DFT results

crystal & symmetry & case & theory & remark & result \\
\hline
orthorhombic PtSi & Pnma & under biaxial strain of +2.4% in the (001) plane & rSCAN & - & density of states N(E) averaged over approximately EF ± 0.2 eV 0.228 states/eV per atom \\
Sb2AsPF & C2/m & - & LDA & - & density of states N(E) averaged over approximately EF ± 0.2 eV 0.190 states/eV per atom \\
WMoN2 & P63/mmc & - & PBE & - & density of states N(E) averaged over approximately EF ± 0.2 eV 0.357 states/eV per atom \\
CoFe3 & P4/mmm & +1.5% (001) biaxial strain, out-of-plane dimension fixed & PBEsol & - & density of states N(E) averaged over approximately EF ± 0.2 eV 0.597 states/eV per atom; average Fermi velocity 3.463 10⁵ m/s; spin polarization near the Fermi level -12.03 %; highest spin moment of any atom 2.571 μ_B; average of the two in-plane principal stresses (tension taken as positive) 6.326 GPa \\
PtPdGeSi & Pm & [100] axis strained by +2.4%, remaining dimensions unchanged & PBEsol & - & density of states N(E) averaged over approximately EF ± 0.2 eV 0.276 states/eV per atom; E_strain 6.189 meV/atom; σ (uniaxial, tension positive) 5.429 GPa \\
Co3GeSnS2 & R-3m & - & LDA & - & density of states N(E) averaged over approximately EF ± 0.2 eV 0.660 states/eV per atom \\
ScAg2 & I4/mmm & - & PBEsol+SOC & - & density of states N(E) averaged over approximately EF ± 0.2 eV 0.414 states/eV per atom; average Fermi velocity 5.075 10⁵ m/s \\
PdAuSn8 & C222 & under biaxial strain of -0.75% in the (001) plane & WC & doubtful & density of states N(E) averaged over approximately EF ± 0.2 eV 0.421 states/eV per atom \\
RuCo7 & Amm2 & +2% uniaxial strain along [010], other dimensions held & PBE & - & density of states N(E) averaged over approximately EF ± 0.2 eV 1.089 states/eV per atom; spin polarization near the Fermi level -41.80 %; highest spin moment of any atom 1.685 μ_B; σ (uniaxial, tension positive) 7.082 GPa \\
body-centered cubic Au & - & - & LDA & - & density of states N(E) averaged over approximately EF ± 0.2 eV 0.268 states/eV per atom; average Fermi velocity 14.60 10⁵ m/s; c11 208.0 GPa; c12 210.4 GPa; c44 103.9 GPa \\
permingeatite (Cu3SbSe4) & - & under biaxial strain of +2% in the (001) plane & PBEsol & - & density of states N(E) averaged over approximately EF ± 0.2 eV 0.343 states/eV per atom; E_strain 3.528 meV/atom; average of the two in-plane principal stresses (tension taken as positive) 1.254 GPa \\
ordered InAs0.5Sb0.5 & P-4m2 & - & PBEsol & - & density of states N(E) averaged over approximately EF ± 0.2 eV 0.407 states/eV per atom; average Fermi velocity 9.610 10⁵ m/s \\
Ga2NP & P3m1 & under biaxial strain of -4.5% in the (0001) plane & LDA & - & density of states N(E) averaged over approximately EF ± 0.2 eV 0.101 states/eV per atom \\
fluorite-type CoSi2 & Fm-3m & - & r2SCAN & - & density of states N(E) averaged over approximately EF ± 0.2 eV 0.329 states/eV per atom; average Fermi velocity 7.811 10⁵ m/s \\
Sr2ZrMnO6 & P4/mmm & - & PBE & not the ground state; doubtful & density of states N(E) averaged over approximately EF ± 0.2 eV 0.169 states/eV per atom; spin polarization near the Fermi level 64.02 % \\
Cs & Im-3m & +3% biaxial strain in the (111) plane, other dimensions held & PBE+SOC & - & density of states N(E) averaged over approximately EF ± 0.2 eV 0.888 states/eV per atom; average Fermi velocity 7.195 10⁵ m/s; E_strain 7.848 meV/atom; average of the two in-plane principal stresses (tension taken as positive) 0.481 GPa \\
AuZn2 & I4/mmm & +2.25% [110] uniaxial strain & vdW-DF-cx & - & density of states N(E) averaged over approximately EF ± 0.2 eV 0.240 states/eV per atom; average Fermi velocity 12.11 10⁵ m/s \\
BaAu5 & P6/mmm & - & PBE & - & density of states N(E) averaged over approximately EF ± 0.2 eV 0.491 states/eV per atom \\
ordered NbW0.5Mo1.5 & Cmm2 & -3% (001) biaxial strain, out-of-plane dimension fixed & PBE & - & density of states N(E) averaged over approximately EF ± 0.2 eV 0.516 states/eV per atom; E_strain 55.23 meV/atom; average of the two in-plane principal stresses (tension taken as positive) -18.58 GPa \\
Fe2PdNiB4 & Pm & - & PBEsol & doubtful & density of states N(E) averaged over approximately EF ± 0.2 eV 0.302 states/eV per atom \\
ordered Ti0.2Zr0.8N & Immm & - & SCAN & - & density of states N(E) averaged over approximately EF ± 0.2 eV 0.349 states/eV per atom \\
MoTeO4 & Cmmm & - & TPSS & - & density of states N(E) averaged over approximately EF ± 0.2 eV 0.248 states/eV per atom; spin polarization near the Fermi level 98.68 %; highest spin moment of any atom 1.722 μ_B \\
RuPdNi2Ge4 & Pm & - & LDA & - & density of states N(E) averaged over approximately EF ± 0.2 eV 0.323 states/eV per atom \\
Ti2CSn MAX phase & P63/mmc & +6.75% shear strain between [0001] and [1-100] & WC & - & density of states N(E) averaged over approximately EF ± 0.2 eV 0.474 states/eV per atom; E_strain 20.93 meV/atom; σ_shear 6.454 GPa \\